Calculated properties

## reaction CoCp(CO)2* → Co(cyclo[CCHCHCHCH])(CO)2* + H* on Si-terminated CoSi2(111) precovered with 6.1 I per nm², in-plane cell area 1.49 nm²
rev-vdW-DF2 results
remark: this method missed its lab check on clean surfaces' barriers; the layer rearranges into a higher form than its reference, and a lower one may exist; the search may have missed a lower arrangement of the layer
activation barrier from the adsorbed reactant: 1.92 eV
energy of the transition state relative to the gas-phase reactant: 1.40 eV

## B atom dissolved interstitially in amorphous Ru$_{70}$Ta$_{30}$, geometry-optimized from the largest cavities, site average
PBEsol on r2SCAN geometries results
remark: not checked against measurements; a learned potential made the glass
solution energy (against bulk B): -1.03 eV
solution energy at the easiest hop's saddle (against bulk B): 0.10 eV

## hexagonal MoP (space group P$\bar{6}$m2, no. 187), Au$_{\mathrm{i}}$
optB86b-vdW on r2SCAN geometries results
remark: not checked against measurements; it pushes an atom of P off its site
solution energy (against bulk Au): 7.03 eV

## hexagonal MoSi$_2$(10$\bar{1}$1), Si termination, with S in a subsurface interstitial site, 1.4 sulfur atoms per nm², in the most stable of the sites lying 2.15 to 4.3 Å under the surface
rev-vdW-DF2 results
remark: metastable, as a structure with a displaced host atom lies over 1 eV lower
vibrational frequency of S in the fixed host (lowest of three modes): 216 cm⁻¹
vibrational frequency of S in the fixed host (middle of three modes): 447 cm⁻¹
vibrational frequency of S in the fixed host (highest of three modes): 510 cm⁻¹

## H_i near the o-HfO$_2$(100)/a-SiO$_2$ interface, distance to interface 1 = 1.8 Å, in a-SiO$_2$, CN(O) = 1 at q = +1, CN(Si) = 1 at q = -1
DFT-HSE06 results
remark: one site in one model; the H stays a proton, with its electrons on the stack's own atoms
net spin moment (charge state 0): 1 μB
length of the H atom's shortest bond, to O (charge state 0): 0.970 Å
intrinsic atomic orbital (IAO) charge of the H atom (charge state 0): 0.41 e
largest Hirshfeld spin of one atom, on Hf (charge state 0): 0.46 μB

## amorphous SiO$_2$ carrying 2.1 O-bound trimethylsilyl groups and 2.1 OH on each square nanometer, etch step (*O)3Si(OSi(CH3)3) + HF(g) + NH3(g) → (*O)3SiF + NH3(g) + Si(CH3)3(OH)(g) (HF replacing OSi(CH3)3, with NH3 as the proton's relay), at the silicon atom originally bound to oxygen at 1.59, 1.61, 1.65 and 1.65 Å, with the 1.59 Å bond being cleaved, 1.45 nm² slab model
HSE06-D3(BJ)//r2SCAN+rVV10 with a ωB97M-V cluster correction results
remark: not checked against measurements; one patch of a glass that a learned potential made; one site of one small amorphous model
co-adsorption energy of both molecules before reaction (negative if bound): -1.31 eV
reaction energy (from the separated reactants to the separated products): 0.14 eV
reaction energy (from the separated reactants to the adsorbed products, before desorption): -0.63 eV
desorption energy of both gaseous products: 0.77 eV

## amorphous Si3N4 with 4.3 F and 4.3 NH per nm², etch step (*N)3SiF + Cl(g) → (*N)2SiClF + *N• (Cl• breaking the Si-N back bond, from the Si side), at a site with one Si that starts bonded to F at 1.58, N at 1.73, N at 1.77 and N at 1.80 Å, whose 1.80 Å bond breaks, 1.16 nm² cell
HSE06-D3(BJ)//r2SCAN+rVV10 results
remark: this method missed its lab check on barriers; a barrierless path may exist; a lower path may exist; for an etchant aimed at that atom, though a free one may go elsewhere; its edge-sharing tetrahedra may be unusually reactive; one patch of a glass that a learned potential made; one site of one small amorphous model; semilocal DFT tends to lower or remove radicals' barriers; the surface is metastable, as it has a lower form
activation barrier (from the adsorbed state): 0.64 eV
reverse barrier: 1.45 eV

## amorphous Ga-Zn mixed oxide with a molar Ga-to-Zn ratio of 5:1, O atom (neighbours Ga at 1.81 Å (which has 4 O), Ga at 1.89 Å (5 O), Ga at 2.03 Å (5 O); 2.26 Å from the defect) at an O vacancy (charge +2; the missing O was bonded to 3 Ga; nearest metals Ga at 2.2 Å, Ga at 2.5 Å, Ga at 2.6 Å, Ga at 3.1 Å and Zn at 3.1 Å)
DFT-r2SCAN results
remark: such values missed their lab check; a learned potential made the glass
quadrupole coupling C_Q of ¹⁷O: 4.78 MHz
field-gradient asymmetry η: 0.61